When Cu₃Co₂AlO₆ (P3̄m1, no. 164) is calculated with r2SCAN+U, the static permittivity is 9. We ran DFT (r2SCAN) on Zn(OH)₂·H₂O (R3, no. 146) and found that its density is 2.45 g/cm³, its energy above competing phases is 47 meV/atom and its cohesive energy is 3.56 eV/atom. We ran DFT (r2SCAN) on AgAl₅ (P6₃/mmc, no. 194) and found that its shear modulus is 33 GPa and its Young's modulus is 90 GPa. We ran hybrid DFT (HSE06) on Rb₂Hf₃O₆(O₂) (P1̄, no. 2) and found that its computed least direct gap is 5.59 eV, its density is 6.46 g/cm³ and its energy above competing phases is 82 meV/atom.